compound & symmetry & system & theory & theoretical lowest direct bandgap [eV] \\
\hline
rhombohedral CS$_{14}$ & R$\bar{3}$m & at 1.5 GPa & r2SCAN+D3(BJ) & 2.631 \\